Calculated properties

At the r²SCAN level, Ga$_{2}$Hg$_{3}$S$_{6}$ (C2, monoclinic) (ISPIN = 1) shows a computed band gap of 1.38 eV.
According to r²SCAN, the (01$\bar{1}$2) surface of Li$_{2}$CrO$_{4}$ (lithium chromate) (R$\bar{3}$, rhombohedral) (ISPIN = 1) has a surface formation energy of 0.45 J/m^2.
According to r²SCAN, CaAl2ThO6 (Pmma) has a density of 6.69 g/cm^3, an energy above the lowest-energy combination of other phases of 30 meV per atom and a cohesive energy of 6.78 eV/atom.
At the PET-MAD, on structures that it relaxed and DFT didn't level, Ti$_{5}$Na$_{2}$O$_{10}$ (001) (Cmcm, orthorhombic) (remark: on (001), next to O and Ti) shows a H$_{2}$ dissociation barrier starting from the gas-phase molecule, with energies and relaxed structures from a machine-learned interatomic potential of 1.92 eV, a dissociation barrier of adsorbed H$_{2}$ (MLIP, on MLIP-relaxed structures) of 2.06 eV, an E$_{TS}$ for H$_{2}$ dissociation (relaxed and evaluated with an ML potential) of 1.92 eV and a H$_{2}$ dissociation final-state energy E$_{FS}$ (adjacent fragments, ML potential energies and geometries) of 1.92 eV.